{"formula": "LaFeAl2O6", "sg": "Fm-3m", "xc": "AM05", "remark": "not the ground state; doubtful", "density of states within about 0.2 eV of the Fermi level [states/eV per atom]": 0.227, "spin polarisation near the Fermi level [%]": -60.31}